Simulation summary

[r²SCAN] O9 Re2 Sn1 [#15]: formation energy = -1.66 eV per atom
[r2SCAN+rVV10] Br1 In1 [#63]: formation energy = -0.67 eV per atom [experiment: formation enthalpy -175.3 kJ/mol (298 K)]
[rev-vdW-DF2] ThSe2 [P-62m]: formation energy = -1.79 eV per atom
[r²SCAN] YFeSi2 [Cmcm]: formation energy = -0.60 eV per atom
[r²SCAN] F2 Ge1 [#62]: formation energy = -2.17 eV per atom [experiment: F2 Ge1 (P212121): formation enthalpy -2.274 eV/atom (single crystal, 298 K, fluorine bomb calorimetry)]
[r2SCAN+rVV10] In1 Te2 [#164]: formation energy = -0.24 eV per atom
[r²SCAN] RbSb3O4I2 [P1]: formation energy = -1.28 eV per atom
[r2SCAN+rVV10] Ba4 Li1 Nb3 O12 [#186]: formation energy = -3.21 eV per atom
[r2SCAN+rVV10] LiUO2(BO3) [P-1]: formation energy = -2.89 eV per atom
[r²SCAN] Ba2 K2 O1 Te2 [#139]: formation energy = -1.86 eV per atom
[r2SCAN+rVV10] InVO₄-III: formation energy = -2.31 eV per atom
[r²SCAN] In1 S2 Ti1 [#166]: formation energy = -1.19 eV per atom
[r2SCAN+rVV10] Cl5 Cs2 Nb1 S1 [#107]: formation energy = -1.94 eV per atom
[r2SCAN+rVV10] Al2 As1 Ga1 S3 [#25]: formation energy = -0.94 eV per atom
[HSE06] N2 W1 Zn1 [#194]: formation energy = -0.23 eV per atom
[r2SCAN+rVV10] Sb2O3 [Fd-3m]: formation energy = -1.45 eV per atom [experiment: formation enthalpy -708.8 kJ/mol (cubic, 298 K)]